Simulation summary

| Compound | Space group | System | Theory | Result |
|---|---|---|---|---|
| ordered Mg$_{0.75}$Hg$_{0.25}$Te | #215 | Br$_{Te}$ center, 1 in 16 | r²SCAN | a 6.506 Å; doped-site bond distance d$_{avg}$, averaged over the 4 nearest neighbours 2.952 Å; per-atom volume change ΔV/V$_{0}$ 0.711 % |
| Sr2SiO4 | Fddd | Ga substituting for Si, 1 in 6 | r²SCAN | a 6.468 Å; cell length b 10.25 Å; unit cell dimension c 12.96 Å; doped-site bond distance d$_{avg}$, averaged over the 4 nearest neighbours 1.844 Å; per-atom volume change ΔV/V$_{0}$ 1.642 % |
| wurtzite BeO | P63mc | Pt substituting for Be, 1 in 18 | HSE | a 2.726 Å; unit cell dimension c 4.501 Å; doped-site bond distance d$_{avg}$, averaged over the 4 nearest neighbours 2.052 Å; per-atom volume change ΔV/V$_{0}$ 6.164 % |
| chalcopyrite cadmium germanium arsenide | #122 | Gd$_{Cd}$ center, 1 in 8 | GGA-PBEsol | a 6.026 Å; unit cell dimension c 11.29 Å; doped-site bond distance d$_{avg}$, averaged over the 4 nearest neighbours 2.779 Å; per-atom volume change ΔV/V$_{0}$ 2.163 % |